First-principles data

A (110) slab of zinc-blende AlP (F-43m, no. 216) (film 5.8 angstroms in thickness) was studied in DFT-PBEsol, where its electron affinity (EA) equals 5.26 eV.

Within revPBE, a (10-10) slab of hexagonal CdTe (film 4.0 angstroms in thickness) is found to have an electron affinity (EA) of 3.44 eV. Experimentally, CdTe (cubic, F-43m) has an electron affinity of 4.28 eV.

A (110) slab of zinc-blende Si0.5Ge0.5 (3.9-Å-thick slab passivated with hydrogen) was studied in DFT-PBEsol, where its electron affinity (EA) equals 2.87 eV.

A (0001) slab of β-N4Si3 (P63/m, no. 176) (film 7.3 angstroms in thickness) was studied in DFT-PBEsol, where its electron affinity (EA) equals 3.94 eV. When N4Si3 (amorphous) is measured, the electron affinity is 2.1 eV.